{"compound": "Cr2Re2Mn", "space_group": "No. 139", "method": "PBE", "bulk elastic modulus [GPa]": 241}
{"compound": "Y2Os3Pt", "space_group": "No. 194", "system": "NSP calculation", "method": "PBE", "bulk elastic modulus [GPa]": 196}
{"compound": "NbRuPd2", "space_group": "No. 123", "method": "r²SCAN", "bulk elastic modulus [GPa]": 231}
{"compound": "Sr2InTaO6", "space_group": "No. 5", "method": "r²SCAN", "bulk elastic modulus [GPa]": 156}
{"compound": "YTaO4", "space_group": "Cmc21", "system": "no spin", "method": "r²SCAN", "bulk elastic modulus [GPa]": 119}
{"compound": "KCuSe", "space_group": "No. 194", "method": "r²SCAN", "bulk elastic modulus [GPa]": 40}
{"compound": "Tb3Ta2B10", "space_group": "P6/mmm", "method": "PBE", "bulk elastic modulus [GPa]": 212}
{"compound": "KCaBi", "space_group": "No. 62", "method": "r2SCAN+rVV10", "bulk elastic modulus [GPa]": 24}